[LAK on r²SCAN geometries] amorphous InGaZnO4, O atom (bonded to 1 In, 2 Ga and 1 Zn; 2.70 Å from the defect) at interstitial H (charge -1; as H on metal; nearest metals Ga at 1.6 Å, Zn at 1.8 Å, Ga at 2.9 Å, In at 3.0 Å and Ga at 3.2 Å) (remark: such values missed their lab check; a learned potential made the glass; usually not the lowest form at this charge): quadrupole coupling C_Q of ¹⁷O = -2.41 MHz